crystal & space group & method & E$_{f}$ [eV/atom] \\
\hline
C7H3AgN2O6 & P2_1/c, #14 & r2SCAN+rVV10 & -0.2 \\
Y3Sn5Bi2 & Cmmm & r2SCAN+rVV10 & -0.6 \\
Sc$_{4}$MgHf & P4/mmm, No. 123 & r2SCAN & 0.0 \\
Mn2FeGaO6 & P1 & r2SCAN+U & -1.9 \\
La$_{5}$Pt$_{2}$N$_{2}$ & Ima2, No. 46 & r2SCAN+rVV10 & -1.2 \\
Sc$_{3}$Ir$_{2}$Ag & P4/mmm, No. 123 & r2SCAN & -0.9 \\
PbScPuO$_{6}$ & P-31c, No. 163 & r2SCAN & -2.5 \\
Na$_{2}$Li$_{3}$FeO$_{4}$ & Pnnm, No. 58 & r2SCAN+U & -1.9 \\
La2TiPt3Ge4 & P-4m2 & r2SCAN & -1.0 \\
SrReN$_{3}$ & C2/c, No. 15 & r2SCAN & -0.7 \\
LaPd$_{2}$GeSb & P4/nmm, No. 129 & r2SCAN & -1.0 \\
LuMn6Sn6 & P6/mmm & r2SCAN & -0.2 \\